At the r2SCAN meta-GGA level, cubic MgZr3N (Pm-3m, no. 221) shows a mean density of states in a window of roughly ±0.2 eV centred on E_F of 0.447 states/eV per atom, a G_Hill of 70.27 GPa, a polycrystalline Young's modulus (Hill) of 179.3 GPa, an elastic modulus C11 of 225.2 GPa, an elastic modulus C12 of 87.20 GPa and an elastic modulus C44 of 71.13 GPa.
At the HSE06 hybrid DFT level, AuCuAl (P3m1) shows a mean density of states in a window of roughly ±0.2 eV centred on E_F of 0.205 states/eV per atom and a ⟨v_F⟩ of 11.98 10⁵ m/s.